1. NaScGeS4 (C2/m): r²SCAN+rVV10 mean atomic volume 23.3 Å³/atom
2. HfTi3Fe2Pd3Sn4 (P42mc): r²SCAN mass density 8.45 g/cc, E_hull (compound itself excluded from the hull) 21 meV atom⁻¹, energy of cohesion 4.74 eV atom⁻¹, DOS at E_F 0.20 per eV per atom
3. ZnIn2SnO6 (Pna21): r²SCAN+rVV10 ΔH_f -1.83 eV atom⁻¹
4. Sr2Mg3S5 (Pnnm): r²SCAN mean atomic volume 24.3 Å³/atom
5. Ni16OS15 (P-6m2): r²SCAN shear modulus G 47 GPa, Young's modulus E 123 GPa
6. CsTlFeCrVO5(PO4) (C2/m): r²SCAN+U mass density 4.81 g/cc, E_hull (compound itself excluded from the hull) 28 meV atom⁻¹
7. Zr5Ga2Sb2 (Cmce): r²SCAN ΔH_f -0.79 eV atom⁻¹
8. MgNi3Fe5Cr3O16 (R3m): r²SCAN magnetic moment 0.00 μB/atom
9. TiVRu4Ge2 (R-3m), double counting: fixed, bands: r2scan, kelvin: 300: r²SCAN+DMFT at 300 K with a fixed double counting, paramagnetic calculated paramagnetic-phase band gap from dynamical mean-field theory 0.0 eV, maximum single-axis long-lived local moment of the paramagnetic phase from DMFT 0.75 μB, largest equal-time local moment ⟨m_z²⟩^(1/2) from dynamical mean-field theory (DMFT) 1.93 μB
10. Pa2Sn4O9 (P1): r²SCAN ΔH_f -2.46 eV atom⁻¹
11. PtIn2Te5 (R-3m): r²SCAN+rVV10 mass density 7.80 g/cc, E_hull (compound itself excluded from the hull) 34 meV atom⁻¹, energy of cohesion 3.38 eV atom⁻¹, DOS at E_F 0.20 per eV per atom
12. Ni2NbO5 (P-1): r²SCAN+U ΔH_f -1.91 eV atom⁻¹
13. Mg4MnBi2Te2 (P3m1): HSE calculated minimum direct band gap 1.09 eV
14. LuMgTiH7 (P-3): r²SCAN+rVV10 ΔH_f -0.46 eV atom⁻¹
15. NbGe6 (Cmcm): r²SCAN mass density 6.22 g/cc, E_hull (compound itself excluded from the hull) 196 meV atom⁻¹, energy of cohesion 4.19 eV atom⁻¹, DOS at E_F 0.35 per eV per atom
16. LaSnF5 (P21/m), spin-unpolarized: r²SCAN+rVV10 mass density 4.98 g/cc, energy of cohesion 5.29 eV atom⁻¹
17. ordered FeGa0.5Al0.5 (I4/mmm): r²SCAN bulk modulus B 136 GPa
18. Co3MoN4 (I-42m): r²SCAN+DMFT at 600 K with a fixed double counting, paramagnetic calculated paramagnetic-phase band gap from dynamical mean-field theory 0.0 eV, largest equal-time local moment ⟨m_z²⟩^(1/2) from dynamical mean-field theory (DMFT) 1.70 μB, maximum single-axis long-lived local moment of the paramagnetic phase from DMFT 0.67 μB
19. Zr2Mn5Sn3 (P4/nmm): r²SCAN (remark: the magnetic order is undecided) magnetic moment 0.69 μB/atom
20. Si3PCl (P21/m): r²SCAN+rVV10 ΔH_f -0.36 eV atom⁻¹
21. Co4Rh5Pt (Amm2): GGA-PBEsol mean atomic volume 12.7 Å³/atom
22. ordered NiGa0.5Al1.5As (P3m1), spin-unpolarized: r²SCAN ΔH_f -0.33 eV atom⁻¹
23. SrRuSi (P4/nmm): r²SCAN mean atomic volume 25.5 Å³/atom
24. (221) Mn3AlB surface (Pm-3m): r²SCAN surface formation energy 1.82 J/m^2